Calculated properties

formula	space group	system	method	remark	result	observed
GeO2	I41/amd	(001) surface, 6.8 Å film	PBEsol	-	surface formation energy 1.89 J/m²	-
InGaSeTe	No. 156	-	HSE06	-	theoretical bandgap energy 0.84 eV	-
Al<sub>3</sub>P<sub>2</sub>As	No. 31	-	PBE	doubtful	electron effective mass 0.33 m_0	-
Ta<sub>6</sub>C<sub>5</sub>Si(100) surface	No. 12	d<sub>slab</sub> = 4.9 Å	PBE	-	work function Φ 4.08 eV	-
WMo<sub>2</sub>S<sub>6</sub>	-	Va<sub>W</sub> (q = 0) in a sheet, 36 atoms/cell	LDA	-	ionisation energy 5.79 eV	-
TaWTe<sub>4</sub>	No. 187	-	revTPSS	doubtful: the average over energy may be far from the value at the Fermi level itself, and can even change the other way	near-Fermi-level density of states (DOS, window half-width ≈ 0.4 eV) 0.438 states/eV per atom	-
low cristobalite (silica)	-	(100)-oriented surface, d<sub>slab</sub> = 5.1 Å	PBE	-	ionisation energy 8.51 eV	SiO2 (amorphous): ionisation energy = 9.4 eV
InGa<sub>4</sub>AlP<sub>6</sub>	No. 156	Al<sub>P</sub> (q = 0) (site 2 of 6), 36 atoms/cell	r2SCAN	-	theoretical E<sub>LUMO</sub> − E<sub>HOMO</sub> 0.000 eV	-
CuSn<sub>4</sub>(010) surface	No. 68	d<sub>slab</sub> = 12.1 Å	PBE	-	average nearest-neighbor distance 2.770 Å; z<sub>max</sub> − z<sub>min</sub> of the slab's atomic positions 8.853 Å; minimum atomic pair distance r<sub>min</sub> 2.731 Å	-
RhBi	-	(10-10)-oriented film, ≈7 Å thick, Bi → Sn substitution at the outermost Bi sites	PBE	doubtful	near-Fermi-level density of states (DOS, window half-width ≈ 0.2 eV) 0.644 states/eV per atom	-
Co<sub>3</sub>Cu<sub>2</sub>	No. 71	-	r2SCAN	-	near-Fermi-level density of states (DOS, window half-width ≈ 0.2 eV) 0.873 states/eV per atom; spin polarization near the Fermi level -66.51 %; maximum atom-resolved spin moment 1.900 μ_B	-
tetragonal lanthanum dicarbide(001) surface	No. 139	d<sub>slab</sub> = 9.8 Å	PBEsol	-	near-Fermi-level density of states (DOS, window half-width ≈ 0.2 eV) 0.399 states/eV per atom	-